{"compound": "Ba2VO4", "space_group": "P2_1/c", "method": "r2SCAN+DMFT on the frontier bands at 600 K", "instantaneous on-site magnetic moment along a single axis from dynamical mean-field theory applied to the frontier bands [μB]": 1}